{"compound": "trigonal cadmium mercury beryllium telluride Cd3HgBe2Te6", "space_group": "No. 156", "method": "CAM-B3LYP", "calculated band gap [eV]": 3.7}
{"compound": "InAl4PAs4", "space_group": "R3m", "system": "+1.5% uniaxial strain along [0001]", "method": "GFN1-xTB (tight binding)", "energy relative to the unstrained cell [meV/atom]": 1.416, "uniaxial stress, positive in tension [GPa]": 1.350}